Calculated properties

Within PBEsol on HSE06 geometries, a Rh_Zr center in monoclinic ZrO2 (P21/c) (charge -2, spin 1/2, about C1 symmetry, nucleus: O with 3 Zr at 2.04 to 2.20 Å, 4.63 Å from the atom with the most spin) (remark: this charge is never the stable one; the sign means little, as η is near 1) is found to have a ¹⁷O nuclear quadrupole coupling e²Qq/h of -0.76 MHz.

Within r2SCAN on HSE06 geometries, the (Si_Hf + Zr_Hf) complex in ferroelectric orthorhombic HfO2 (charge +1, spin 1/2, about C1 symmetry, nucleus: O with 1 Zr at 2.00 Å and 2 Hf at 2.13 to 2.22 Å, 2.84 Å from the atom with the most spin) (remark: the electron may be partly the host's own) is found to have a ¹⁷O nuclear quadrupole coupling e²Qq/h of 1.58 MHz and an integrated spin magnetization in the atom's Voronoi volume of 0.030 electrons.

Within r2SCAN on HSE06 geometries, a vacancy of O next to a vacancy of O in θ-Al2O3 (C2/m) (charge +1, spin 1/2, on the O site with 3 Al at a mean 1.83 Å and the O site with 3 Al at a mean 1.79 Å, about C1 symmetry, nucleus: O with 4 Al at 1.84 to 1.99 Å, 4.19 Å from the atom with the most spin) (remark: this charge is never the stable one) is found to have a ¹⁷O nuclear quadrupole coupling e²Qq/h of -1.80 MHz and an integrated spin magnetization in the atom's Voronoi volume of 0.030 electrons.